Computed values

Calculations on Sr2LaTaO6 (C2/m) with AM05 yield an enthalpy of formation of -3.2 eV/atom.
Calculations on CoGa2 (P4/mmm) with HSE06 (remark: doubtful: it includes the strain energy of another functional's geometry) yield an enthalpy of formation of -0.1 eV/atom.
Calculations on TiZrSi (I4/mmm) with HSE06 yield an enthalpy of formation of -0.8 eV/atom.
With HSE06, we obtain for NbW2TaP4 (P-6m2) (remark: doubtful: it includes the strain energy of another functional's geometry) an enthalpy of formation of -0.8 eV/atom.